First-principles data

Mg2VBr6 (space group C2/m, #12) was studied in Boltzmann equation in r²SCAN+U+rVV10 (remark: without scattering by spins), where its lowest directional κL at 300 K (r2SCAN+U, phonon BTE) equals 0.87 W/(m·K) and its average lattice thermal conductivity at 300 K from the Boltzmann transport equation with r2SCAN+U equals 4.64 W/(m·K).
Ga2VO4 (space group Imma, #74) was studied in Boltzmann equation in r²SCAN+U+rVV10 (remark: without scattering by electrons or spins), where its lowest directional κL at 300 K (r2SCAN+U, phonon BTE) equals 24.43 W/(m·K), its lattice thermal conductivity anisotropy κ_max/κ_min at 300 K (r2SCAN+U, BTE) equals 1.12, its average lattice thermal conductivity at 300 K from the Boltzmann transport equation with r2SCAN+U equals 25.50 W/(m·K) and its orientationally averaged lattice contribution to the thermal conductivity for a crystallite size of 20 nm at 300 K (vdW-corrected r2SCAN+U) equals 6.15 W/(m·K).